First-principles data

a bilayer of α-In2Se3-type In2S3 (fourfold side up) on α-In2Se3-type In2S3 (fourfold side down) sliding from AbBcA BaCcB to AbBcA CbAaC stacking, under a vertical pressure of 2 GPa, sites lettered from the bottom, anions in capitals / HSE06-D3(BJ) on r²SCAN+rVV10 geometries (remark: not checked against measurements; a layer's own planes slip at some shifts, so it may keep its form only by symmetry) / change in the potential step ΔV = V(vacuum above) − V(vacuum below) 16.4 mV / switchable vertical polarization in 2D (half the absolute difference in areal dipole density between the two states) 0.072 pC/m
two-layer WSSe stack with atomic planes Se, W, S, S, W, Se from bottom to top, under interlayer sliding from AbA BcB into AbA CaC stacking, in-plane lattice strained +4% along both axes, site letters run upward, cations lowercase and anions uppercase / HSE06-D3(BJ) on r²SCAN+rVV10 geometries (remark: not checked against measurements) / change in the potential step ΔV = V(vacuum above) − V(vacuum below) 134.3 mV / switchable vertical polarization in 2D (half the absolute difference in areal dipole density between the two states) 0.595 pC/m
bilayer of GaSe-type Ga2SSe (S-Ga-Ga-Se from the bottom) on SnS2 sliding from AbC AccA to AbC BaaB stacking, stacking sequence read from the bottom up, capital letters denote anions, lattice-matched by strain / HSE06-D3(BJ) on r²SCAN+rVV10 geometries (remark: not checked against measurements) / change in the potential step ΔV = V(vacuum above) − V(vacuum below) -21.4 mV / switchable vertical polarization in 2D (half the absolute difference in areal dipole density between the two states) 0.095 pC/m
antiparallel bilayer of CdI2-type ZnCl2 on GaS sliding from AbbA BaC to AbbA CbA stacking, stacking sequence read from the bottom up, capital letters denote anions, lattice-matched by strain / HSE06-D3(BJ) on r²SCAN+rVV10 geometries (remark: not checked against measurements) / change in the potential step ΔV = V(vacuum above) − V(vacuum below) 9.9 mV / switchable vertical polarization in 2D (half the absolute difference in areal dipole density between the two states) 0.044 pC/m
parallel bilayer of CdI2-type ZnCl2 on PtS2 sliding from AbC AbC to AbC BcA stacking, stacking sequence read from the bottom up, capital letters denote anions, lattice-matched by strain / HSE06-D3(BJ) on r²SCAN+rVV10 geometries (remark: not checked against measurements) / change in the potential step ΔV = V(vacuum above) − V(vacuum below) -50.7 mV / switchable vertical polarization in 2D (half the absolute difference in areal dipole density between the two states) 0.225 pC/m
an antiparallel bilayer of MgI2 sliding from AbC AcB to AbC BaC stacking, sites lettered from the bottom, anions in capitals / HSE06-D3(BJ) on r²SCAN+rVV10 geometries (remark: not checked against measurements) / change in the potential step ΔV = V(vacuum above) − V(vacuum below) -9.3 mV / switchable vertical polarization in 2D (half the absolute difference in areal dipole density between the two states) 0.041 pC/m
a bilayer of α-In2Se3-type Al2Se3 (fourfold side up) on α-In2Se3-type Al2Se3 (fourfold side down) sliding from AbBcA BaCcB to AbBcA CbAaC stacking, sites lettered from the bottom, anions in capitals / HSE06-D3(BJ) on r²SCAN+rVV10 geometries (remark: not checked against measurements) / change in the potential step ΔV = V(vacuum above) − V(vacuum below) -26.0 mV / switchable vertical polarization in 2D (half the absolute difference in areal dipole density between the two states) 0.115 pC/m